Computed values

| compound | symmetry | case | functional | remark | result |
|---|---|---|---|---|---|
| Hf4Ir3Au | Pm, #6 | - | DFT-LDA | doubtful: it includes the strain energy of another functional's geometry | heat of formation -0.9 eV per atom |
| PbCdSnTe3 | P3m1, #156 | (0001) plane strained biaxially by +3.6% | vdW-DF3-opt2 | - | average volume per atom 32 Å3/atom |
| L21 Mn2VAl | - | - | DFT (PBEsol) | doubtful | average volume per atom 12 Å3/atom |
| TiWS3Se | R3m, #160 | - | GFN1-xTB (tight binding) | doubtful: it relaxed to a cell whose proportions differ from the given one's by over 8% | average volume per atom 17 Å3/atom |
| ScAgSe2 | P-3m1, #164 | (10-10) plane strained biaxially by +1.5% | HSE12 | - | calculated minimum direct band gap 2.636 eV |
| Ag2CdSnS2Se2 | Aem2, #39 | - | PET-MAD-S 1.6 (machine-learned potential) | - | heat of formation -0.4 eV per atom |
| BaCu2O2 | I4_1/amd, #141 | (110) plane strained biaxially by +3% | r2SCAN meta-GGA | - | E(ε) − E(0) 8.941 meV atom⁻¹; mean in-plane stress σ∥ (positive = tensile) 2.898 GPa |
| Cu2C3S3 | P-1, #2 | pressurized to 6 GPa | r2SCAN meta-GGA | - | average volume per atom 13 Å3/atom |